r2SCAN+rVV10 run on orthorhombic Bi1 Li3 Sb2 Sr2 Yb1 (space group Amm2), recoil-free γ-ray resonance absorption by antimony-121 finished: Sb IS vs. InSb = 1.61 mm/s, quadrupole coupling eQV_zz at the Sb site = 1.99 mm/s, principal component of the electric field gradient at the antimony site = -4.55 ×10²¹ V/m², EFG asymmetry parameter η at the Sb site = 0.22
r2SCAN+rVV10 run on cubic F1 Ge2 N1 Sr6 (space group Fm-3m) finished: NN Sr–N separation = 2.48 Å, NN Sr–F separation = 2.61 Å, NN Sr–Ge separation = 3.60 Å
r²SCAN run on Cs2PtHg (space group P-3m1) finished: imaginary part of the dielectric constant due to interband transitions at 3 eV = 3.4, imaginary part of the dielectric constant due to interband transitions at 5 eV = 3.5
r2SCAN+rVV10 run on triclinic C8H10ClN3O (space group P-1) finished: average atomic basin volume of carbon from Bader analysis = 10.3 Å3, average atomic basin volume of hydrogen from Bader analysis = 4.5 Å3, average atomic basin volume of oxygen from Bader analysis = 19.8 Å3, average atomic basin volume of nitrogen from Bader analysis = 13.2 Å3, average atomic basin volume of chlorine from Bader analysis = 34.1 Å3
r²SCAN run on rhombohedral F6 Hg1 Sn1 (space group R-3) finished: 2p orbital population per F atom (occupied states) = 5.6, barycentre of the filled part of the F 2p band referenced to the valence band edge Ev = -2.04 eV
r²SCAN run on orthorhombic Al1 In2 Sr3 (space group Pnma) finished: principal component of the electric field gradient at the aluminum site = 1.75 ×10²¹ V/m², EFG asymmetry parameter η at the Al site = 0.46, unsigned quadrupole coupling constant (QCC) of Al = 6.21 MHz, highest-frequency Al NQR line = 1.79 MHz
r²SCAN run on Mo3C2 (space group R-3c) finished: real permittivity ε′ at 633 nm = -2.0, ε2 at 633 nm = 28
r²SCAN run on EuGe2-type CaSi2 (space group P-3m1) finished: elastic tensor component C11 = 149 GPa, elastic tensor component C12 = 57.7 GPa, elastic tensor component C13 = 33.6 GPa, elastic tensor component C33 = 77.8 GPa, elastic tensor component C44 = 44.1 GPa, elastic tensor component C14 = -21.4 GPa
r²SCAN run on tetragonal Mn1 Pd6 V1 (space group P4/mmm) finished: ρλ along the worst axis = 26.6 ×10⁻¹⁶ Ω m²
r²SCAN run on monoclinic Bi1 C4 Y8 (space group C2/m) finished: density of states at the Fermi energy including spin-orbit interaction = 0.43 per eV per atom
r2SCAN+rVV10 run on C5H13NO7 (space group P21) finished: 2p orbital population per C atom (occupied states) = 2.4, barycentre of the filled part of the C 2p band referenced to the valence band edge Ev = -5.37 eV, 1s orbital population per H atom (occupied states) = 0.5, barycentre of the filled part of the H 1s band referenced to the valence band edge Ev = -6.26 eV, 2p orbital population per O atom (occupied states) = 4.8, barycentre of the filled part of the O 2p band referenced to the valence band edge Ev = -3.38 eV
r²SCAN run on tetragonal Ba1 La2 O5 Zn1 (space group I4/mcm) finished: first-order pressure coefficient of the electronic gap = -10.8 meV/GPa, computed band-gap deformation potential dE_g/d ln V = 1.27 eV, computed dE_g^dir/d ln V = 0.26 eV, incompressibility K = 118 GPa
r2SCAN + spin-orbit coupling run on Mg(NH3)2Cl2 (space group C2/m) finished: spin splitting ΔEVB = 0.00 meV, valence-band spin-splitting strength αv = 0.00 eV Å, conduction band spin-splitting energy = 0.00 meV, conduction band spin splitting parameter αc = 0.00 eV Å
r2SCAN+U+rVV10 run on triclinic Cl3 Cu1 Na1 (space group P-1) finished: volume = 22.3 A^3/atom
r²SCAN run on tetragonal Mg1 Ni1 Si1 (space group I4/mmm) finished: width of the energy range where the principal components of Re ε differ in sign = 0.00 eV, average interband contribution to Im(ε) in the 800–2500 nm range = 18
r²SCAN run on monoclinic Au4 Sc2 Zn3 (space group C2/m) finished: NN Au–Zn separation = 2.58 Å, NN Sc–Au separation = 2.79 Å
r2SCAN shifted to the HSE06 gap run on NaNbO3 (space group Pna21) finished: index of refraction along a at a wavelength of 589 nm = 2.24, refractive index n along [010] at λ = 589 nm = 2.26, refractive index along the c axis at 589 nm = 2.20
r²SCAN run on tetragonal Mg2 Ni1 Pt1 (space group I4/mmm) finished: 3d orbital population per Ni atom (occupied states) = 9.1, DOS-weighted average of E − EF over occupied Ni 3d states = -1.40 eV, 5d orbital population per Pt atom (occupied states) = 9.4, DOS-weighted average of E − EF over occupied Pt 5d states = -3.56 eV
r2SCAN+rVV10 run on triclinic C17H12BrFN2O2 (space group P-1) finished: density of states effective mass for electrons = 3.7 m0, 300 K effective density of conduction-band states NC = 1.8e+20 cm⁻³, spacing of the two lowest CBs = 0.03 eV, effective mass of holes = 3.2 m0, hole density-of-states effective mass = 3.8 m0, effective valence band density of states (300 K) = 1.9e+20 cm⁻³
r2SCAN+rVV10 run on monoclinic H3 Li1 S2 (space group C2/m) finished: VB1–VB2 splitting = 0.02 eV
HSE run on monoclinic Ge1 K3 Se3 (space group C2/m) finished: computed band-gap energy = 2.85 eV
r²SCAN run on orthorhombic Au3 Ba1 (space group Pmmm) finished: ρλ along the worst axis = 50.7 ×10⁻¹⁶ Ω m²
r2SCAN+rVV10 run on monoclinic Ag1 Ba1 Sb1 Se3 (space group P2_1/m) finished: VB1–VB2 splitting = 0.09 eV
r²SCAN run on rhombohedral S1 Se1 Y2 (space group R-3m) finished: lightness (L*) = 83, a* coordinate in CIELAB color space = -2, b* (CIELAB color) = 28, chroma in the CIE L*a*b* colour space = 28
r2SCAN+U run on trigonal Br6 Na1 Np1 Tl1 (space group P-31c) finished: NN Np–Br separation = 2.78 Å, NN Na–Br separation = 2.96 Å, NN Tl–Br separation = 3.31 Å
r²SCAN run on rhombohedral H3 O3 Yb1 (space group R-3) finished: average atomic basin volume of ytterbium from Bader analysis = 12.5 Å3, average atomic basin volume of oxygen from Bader analysis = 16.6 Å3, average atomic basin volume of hydrogen from Bader analysis = 1.8 Å3
r2SCAN+rVV10 run on triclinic Ca1 Cl8 Li2 Zr1 (space group P-1) finished: unsigned quadrupole coupling constant (QCC) of Ca = 2.86 MHz, highest-frequency Ca NQR line = 0.566 MHz, principal component of the electric field gradient at the zirconium site = 6.84 ×10²¹ V/m², EFG asymmetry parameter η at the Zr site = 0.57, unsigned quadrupole coupling constant (QCC) of Zr = 29.1 MHz, highest-frequency Zr NQR line = 8.26 MHz
r2SCAN+rVV10 run on Nb6TeSe2 (space group C2/m) finished: principal component of the electric field gradient at the tellurium site = 11.1 ×10²¹ V/m², EFG asymmetry parameter η at the Te site = 0.35
r²SCAN run on cubic Ge1 Ir1 Mn1 Mo1 (space group F-43m) finished: volume-normalized absorption cross section of a small nanosphere in water (400–700 nm) = 7.5 μm²/μm³, volume-normalized absorption cross section of a small nanosphere in water (700–1350 nm) = 2.5 μm²/μm³
r²SCAN run on tetragonal Ni3 Si4 Y2 Zn1 (space group P-4m2) finished: Y 4d projected DOS at the Fermi level (states/eV per Y atom) = 0.41, Ni 3d projected DOS at the Fermi level (states/eV per Ni atom) = 0.32, Zn 3d projected DOS at the Fermi level (states/eV per Zn atom) = 0.015, Si 3p projected DOS at the Fermi level (states/eV per Si atom) = 0.23
r²SCAN run on tetragonal Ba2 Cu3 Pt1 Sb4 (space group P-4m2) finished: average atomic basin volume of barium from Bader analysis = 25.8 Å3, average atomic basin volume of platinum from Bader analysis = 25.0 Å3, average atomic basin volume of copper from Bader analysis = 16.6 Å3, average atomic basin volume of antimony from Bader analysis = 28.0 Å3
r²SCAN run on monoclinic Cu2 Fe1 Pt8 (space group C2/m) finished: average Fe Bader charge = 1.04 e, average Pt Bader charge = -0.24 e, average Cu Bader charge = 0.42 e